Calculated properties

Sn3C6Si (space group R3m) by r2SCAN+rVV10 => E_form 0.96 eV/atom
NaCaP (space group P4/nmm) by PBEsol => E_form -0.71 eV/atom
Ge₅SiSn₄ (space group R3m) by PET-OMat-S (machine-learned potential) => E_form 0.07 eV/atom
SrCaAsI (space group R3m) by r2SCAN => E_form -1.73 eV/atom
Ni₄PtAl₅ intermetallic (space group P4/mmm) by r2SCAN => E_form -0.73 eV/atom
BaTaNO2 (space group P4mm) by PBEsol => E_form -2.46 eV/atom
cesium barium arsenide (CsBaAs) (space group P4/nmm) by PBEsol => E_form -0.76 eV/atom
RuCuAl₂ intermetallic (space group Cmme) by HSE06 (remark: doubtful: it includes the strain energy of another functional's geometry) => E_form -0.60 eV/atom